At the r2SCAN level, MgB4 (space group Pnma) (at 300 K) shows a κ_ph of 14 W/(m K), a lattice thermal conductivity κ_l in the absence of isotopic disorder of 15 W/(m K), a κ_ph with boundary scattering for 100 nm grains of 9.1 W/(m K), a phonon thermal diffusivity of 5.3 mm²/s, a C_V of 2.56 MJ/(m³ K) and an anharmonic phonon line width in % of frequency (heat-capacity-weighted average) of 1.1.